PBEsol predicts that the band of the Si-O stretch of O bonded to Hf and Si (mixed with the motion of the slab's own bonds; the lower in wavenumber of 2 such; one mode per cell) at the reacting site before the step O-H* + (O)2Hf(C5H5)(NMe2)* → (O)3Hf(C5H5)* + HNMe2 (earlier: HfCp(NMe2)3 binds at O-H and loses NMe2 as HNMe2, then the grafted group loses NMe2 as HNMe2 to another O-H) on a-SiO2 with 4.1 surface OH sites per nm² (1.5 nm² cell) (remark: not checked against measurements; one small patch, and a learned potential made the glass; rough, from few k-points) has an infrared intensity (per cell, summed over both in-plane directions) of 1500 km/mol.